Q: What does r2SCAN give for Ca3TlGe [Cmcm]?
A: The calculated band-gap energy is 0.00 eV.

Task: estimate the r2SCAN result for β-Nb₂N.
Answer: calculated band-gap energy 0.00 eV
In experiments on Nb2N (phase not stated), the band gap is 0 eV (a metal, no gap).